First-principles data

Crystal, Space group, System, Theory, Remark, Result
β-Si3N4, P63/m, "O on N's site next to Si on N's site, in its lowest form at each charge", HSE06 hybrid DFT, it may have changed its form; not checked against measurements, "ΔE_form (+2% biaxial strain, (001) plane, q = 0) -657 meV"
Si-I, -, "interstitial Cu atom (Cuᵢ), ground-state structure at each charge state q", HSE06 hybrid DFT, a charge isn't stable at this strain, "ΔE_form (+2% biaxial strain, (001) plane, q = 0) -133 meV"
InGaZnO4, P2/m, "Mn on Ga's site, with its cations ordered, in its lowest form at each charge", HSE06 hybrid DFT, the supercell may bias an open shell's anisotropy; a charge isn't stable at this strain; not checked against measurements, "ΔE_form (+2% biaxial strain, (001) plane, q = -1, EF at VBM) -216 meV"